Calculated properties

SevenNet-0 (machine-learned potential) predicts that tetragonal zirconia has a total-energy difference E − E_P21/c of 41.45 meV/atom.
MACE-MPA-0 (machine-learned potential) predicts that polar orthorhombic hafnium oxide (Pca21, #29) has a total-energy difference E − E_P21/c of 24.62 meV/atom.
r2SCAN meta-GGA predicts that tetragonal WO3 (P4/ncc) has a total-energy difference E − E_P21/c of 5.18 meV/atom.
GGA-PBEsol predicts that Sr2CaWO6 (Pmmn) has a total-energy difference E − E_P21/c of 69.13 meV/atom.